Simulation summary

formula, symmetry, system, functional, remark, result
TaN, "P-6m2, hexagonal", "vacancy-mediated Ag diffusion, occupying the Ta lattice site, associated with a missing Ta atom", DFT (r2SCAN), -, Bader atomic charge of silver in the transition-state configuration 0.22 e; Ag magnetic moment at the saddle point 0.0 μ_B; relaxation volume ΔV_rel at the transition state -1.8 Å³; nearest silver-nitrogen distance at the transition state 2.17 Å; nearest silver-tantalum distance at the transition state 2.50 Å
reaction Ir(acac)(CO)2(g) + 6 HCOOH(g) → Ir(s) + 13 CO(g) + 13/2 H2(g) + 3 H2O(g), -, acac: acetylacetonate, rev-vdW-DF2, "this method missed its lab check, putting depositions too far uphill", reaction energy without zero-point or thermal corrections 14.23 eV; Gibbs free energy change at 200 °C for gaseous reactants and products each at 1 bar 1.65 eV; Gibbs free energy change at 300 °C for gaseous reactants and products each at 1 bar -0.53 eV; Gibbs free energy change at 400 °C for gaseous reactants and products each at 1 bar -2.72 eV